Calculated properties

Q: What does PBEsol give for the band of the symmetric N-C stretch of CH3 bonded to N (one mode per cell) at the reacting site after the step O-Hf(C5H5)(NMe2)2* → O-HfH(C5H5)(NMe2)* + MeN=CH2 (earlier: HfCp(NMe2)3 binds at O-H and loses NMe2 as HNMe2) on α-cristobalite SiO2(101) with 4.9 single silanols per nm² (1.6 nm² cell) (remark: not checked against measurements; the product may have lower forms; rough, from few k-points)?
A: The IR intensity per cell summed over both in-plane directions is 99 km/mol.

Task: estimate the PBEsol result for the band of the Ge-H stretch of GeH2 bonded to two Si (the higher in wavenumber of 2 such; one mode per cell) at the reacting site before the step Cl* + H* → HCl(g) (with one atom from each of two neighbouring top atoms that aren't dimerised (GeH-Cl and GeH-H); each site atom also has an outer H) on otherwise H-covered Si(001)-2×1 (2.4 nm² cell) (remark: not checked against measurements).
Answer: per-cell infrared absorption intensity for light polarized normal to the surface 0.8 km/mol

Q: What does PBEsol give for the band of the scissor of NH2 bonded to Si (3 modes per cell) at the reacting site after the step N-H* + HfBr4 → N-HfBr3* + HBr on β-phase Si₃N₄ (0001) surface with areal densities of 6.0 NH₂/nm² and 6.0 NH/nm² (1.5 nm² cell) (remark: not checked against measurements; the product may have lower forms; rough, from few k-points)?
A: The IR intensity per cell summed over both in-plane directions is 76 km/mol.

Task: estimate the PBEsol result for the band of the O-H stretch of OH bonded to Ga and In (one mode per cell) at the reacting site before the step O-H* + SiH3(NiPr2) → O-SiH3* + HNiPr2 on amorphous InGaZnO₄ surface carrying 6.9 × 10¹⁴ OH/cm² (1.2 nm² cell) (remark: not checked against measurements; one small patch, and a learned potential made the glass).
Answer: per-cell infrared absorption intensity for light polarized normal to the surface 12 km/mol